Calculated properties

HSE06-D3(BJ)//r2SCAN+rVV10 run on adsorbate-free diamond(001)-2×1, neutral Sn atom on C's site, in-plane supercell area 1.01 nm² (remark: r2SCAN+rVV10 missed its lab check; includes a rearrangement of the surface; its electronic state is in doubt; other bonds change too) finished: E_seg(9→2), negative = favourable = -9.12 eV
r2SCAN+rVV10 run on diamond(001)-(2×1):H, neutral Al atom on C's site, in-plane supercell area 1.01 nm² (remark: this method missed its lab check) finished: E_seg(9→2), negative = favourable = -3.47 eV, E_seg, 9th → 3rd layer, between dimer rows (negative if favorable) = -2.48 eV, ΔE_seg (L9 → L4, trough site between dimer rows), <0 favourable = -1.41 eV, segregation energy from the ninth to the fourth atomic layer (under a dimer row), negative if favourable = 1.07 eV, energy of the atom in the sixth layer relative to the ninth layer = -0.03 eV, E_seg(L9→L1), that site's H going to ½ H2(g), negative if favourable = -3.87 eV